Calculations on BaMnTaO<sub>5</sub> (space group P-1) with r2SCAN+U yield a cell volume per atom of 13.5 Å3/atom.

Calculations on LiYFe<sub>2</sub>Zr<sub>2</sub>N<sub>6</sub> (space group Cm) with r2SCAN meta-GGA yield a cell volume per atom of 12.6 Å3/atom.